Computed values

Sr$_2$PtAl (R3m) | OFR2 | DOS within ~0.2 eV of E$_F$ 0.830 states/eV per atom | average band velocity magnitude at E$_F$ 4.157 10⁵ m/s
Nb3RuMo4 (P4/mmm) | optB86b-vdW | DOS within ~0.2 eV of E$_F$ 0.980 states/eV per atom